{"compound": "Y₂InC", "space_group": "P6₃/mmc, #194", "method": "DFT (r2SCAN)", "average volume per atom [Å³/atom]": 23.0}
{"compound": "VPd₆In", "space_group": "P4/mmm, #123", "system": "at 5 GPa", "method": "hybrid DFT (HSE06)", "average volume per atom [Å³/atom]": 14.8}
{"compound": "Zr8Co3Cu", "space_group": "C222", "system": "+0.5% biaxial strain in the (010) plane", "method": "DFT (PBEsol)", "average volume per atom [Å³/atom]": 17.8}
{"compound": "Ca₂Zn₅Al₂", "space_group": "P4/mmm, #123", "method": "PET-OMAD-S (machine-learned potential)", "average volume per atom [Å³/atom]": 19.1}
{"compound": "PdCu₂Al₃", "space_group": "P4/mmm, #123", "method": "DFT (PBEsol)", "average volume per atom [Å³/atom]": 13.3}
{"compound": "TaTi₂SiC₄", "space_group": "P3m1, #156", "system": "(101̄0) plane strained biaxially by -4.5%", "method": "hybrid DFT (HSE06)", "average volume per atom [Å³/atom]": 12.0}
{"compound": "ordered ZnSe₀.₂₅S₀.₂₅Te₀.₅", "space_group": "Aem2, #39", "method": "PET-OMat-S (machine-learned potential)", "average volume per atom [Å³/atom]": 25.5}
{"compound": "HgZn4S2Te3", "space_group": "R3m", "system": "+0.5% biaxial strain in the (0001) plane", "method": "Stillinger-Weber (force field)", "average volume per atom [Å³/atom]": 25.8}